PBEsol predicts that Ru_5/RuO2(110) (clean surface) (most stable flat-lying geometry) (remark: the slab's magnetism may be an artefact) has a shortest Ru-Ru internuclear distance in the cluster of 2.33 Å, a shortest distance to a surface O atom of 1.95 Å, a cluster net charge from Bader analysis of 2.31 e, a net spin magnetisation of the cluster by Hirshfeld partitioning of 0.8 μB and a binding energy of the cluster to the surface, relative to the free cluster in the same frozen geometry (positive if bound) of 13.49 eV.
r2SCAN+rVV10 gives Ru_3/TiC(100) (clean surface) (most stable flat-lying geometry) a shortest Ru-Ru internuclear distance in the cluster of 2.37 Å, a shortest distance to a surface C atom of 1.89 Å, a cluster net charge from Bader analysis of -0.09 e, a net spin magnetisation of the cluster by Hirshfeld partitioning of 3.3 μB and a binding energy of the cluster to the surface, relative to the free cluster in the same frozen geometry (positive if bound) of 8.54 eV.
r2SCAN+rVV10 gives ruthenium cluster (n = 2) on a monolayer MoS2 support (most stable flat-lying geometry) a shortest Ru-Ru internuclear distance in the cluster of 2.74 Å, a shortest distance to a surface S atom of 2.14 Å, a cluster net charge from Bader analysis of 0.62 e, a net spin magnetisation of the cluster by Hirshfeld partitioning of 1.6 μB and a binding energy of the cluster to the surface, relative to the free cluster in the same frozen geometry (positive if bound) of 4.66 eV.
r2SCAN+rVV10 predicts that a 3-atom Ru cluster on monolayer 1T-PtSe2 (lowest flat-lying form) (remark: the flat form isn't level) has a shortest Ru-Ru internuclear distance in the cluster of 2.32 Å, a shortest distance to a surface Se atom of 2.30 Å, a cluster net charge from Bader analysis of 0.72 e, a net spin magnetisation of the cluster by Hirshfeld partitioning of 4.4 μB and a binding energy of the cluster to the surface, relative to the free cluster in the same frozen geometry (positive if bound) of 5.25 eV.
r2SCAN+rVV10 predicts that a 3-atom Ru cluster on TiN(111), with a full layer of NH in the places of the next N (lowest heaped or upright form) (remark: an idealized termination) has a shortest Ru-Ru internuclear distance in the cluster of 2.26 Å, a shortest distance to a surface N atom of 1.99 Å, a cluster net charge from Bader analysis of 0.41 e, a net spin magnetisation of the cluster by Hirshfeld partitioning of 4.3 μB and a binding energy of the cluster to the surface, relative to the free cluster in the same frozen geometry (positive if bound) of 3.08 eV.
r2SCAN+rVV10 gives a 2-atom Ru cluster on bare Si0.5Ge0.5(100), with buckled dimers (p(2×2)) (lowest form found, including any reaction with the surface) (remark: may include a change of the surface itself; an atom lies within the surface; it reacts with the surface, and a lower structure may well be missing) a shortest Ru-Ru internuclear distance in the cluster of 2.92 Å, a shortest distance to a surface Si atom of 2.22 Å, a net spin magnetisation of the cluster by Hirshfeld partitioning of 0.0 μB and a binding energy of the cluster to the surface, relative to the free cluster in the same frozen geometry (positive if bound) of 9.66 eV.
PBEsol gives 6-atom ruthenium cluster on the (111) surface of rhodium (lowest-energy 3D or upright configuration) (remark: its magnetic state differs between methods) a shortest Ru-Ru internuclear distance in the cluster of 2.34 Å, a shortest distance to a surface Rh atom of 2.44 Å, a cluster net charge from Bader analysis of 0.60 e, a net spin magnetisation of the cluster by Hirshfeld partitioning of 0.0 μB and a binding energy of the cluster to the surface, relative to the free cluster in the same frozen geometry (positive if bound) of 15.34 eV.
r2SCAN+rVV10 gives a 3-atom ruthenium cluster adsorbed on the hydrogen-passivated 4H-SiC(0001) surface (one H per outermost Si) (most stable isomer identified, with any surface reaction) (remark: it reacts with the surface, and a lower structure may well be missing) a shortest Ru-Ru internuclear distance in the cluster of 2.83 Å, a shortest distance to a surface H atom of 1.60 Å, a cluster net charge from Bader analysis of -0.46 e, a net spin magnetisation of the cluster by Hirshfeld partitioning of 1.7 μB and a binding energy of the cluster to the surface, relative to the free cluster in the same frozen geometry (positive if bound) of 8.48 eV.
r2SCAN+rVV10 gives a 6-atom Ru cluster on monolayer 1T-SnS2 (lowest flat-lying form) (remark: its magnetic state differs between methods; the flat form isn't level) a shortest Ru-Ru internuclear distance in the cluster of 2.52 Å, a shortest distance to a surface S atom of 2.20 Å, a cluster net charge from Bader analysis of 1.84 e, a net spin magnetisation of the cluster by Hirshfeld partitioning of 6.7 μB and a binding energy of the cluster to the surface, relative to the free cluster in the same frozen geometry (positive if bound) of 13.09 eV.
r2SCAN+rVV10 predicts that a cluster of 5 Ru atoms on the bare (0001) surface of α-Al2O3 (lowest-energy 3D or upright configuration) has a shortest Ru-Ru internuclear distance in the cluster of 2.27 Å, a shortest distance to a surface O atom of 2.09 Å, a cluster net charge from Bader analysis of -0.13 e, a net spin magnetisation of the cluster by Hirshfeld partitioning of 0.1 μB and a binding energy of the cluster to the surface, relative to the free cluster in the same frozen geometry (positive if bound) of 5.60 eV.
r2SCAN+rVV10 predicts that 2-atom ruthenium cluster on the (111) surface of iridium (lowest-energy 3D or upright configuration) has a shortest Ru-Ru internuclear distance in the cluster of 2.15 Å, a shortest distance to a surface Ir atom of 2.42 Å, a cluster net charge from Bader analysis of 0.34 e, a net spin magnetisation of the cluster by Hirshfeld partitioning of 2.5 μB and a binding energy of the cluster to the surface, relative to the free cluster in the same frozen geometry (positive if bound) of 4.83 eV.
PBEsol predicts that a cluster of 5 Ru atoms on adsorbate-free tetragonal W2N(001) isostructural with β-Mo2N (most stable flat-lying geometry) (remark: the surface is metastable, as it has a lower form) has a shortest Ru-Ru internuclear distance in the cluster of 2.70 Å, a shortest distance to a surface N atom of 1.90 Å, a cluster net charge from Bader analysis of -2.37 e, a net spin magnetisation of the cluster by Hirshfeld partitioning of 0.0 μB and a binding energy of the cluster to the surface, relative to the free cluster in the same frozen geometry (positive if bound) of 25.93 eV.